Simulation summary

Task: estimate the B3LYP-D4/C-PCM with no outer waters result for the uncharged aqueous species [V(OH)₃(H₂O)₃] (octahedrally coordinated, triplet spin state).
Answer: highest harmonic frequency 3841 cm-1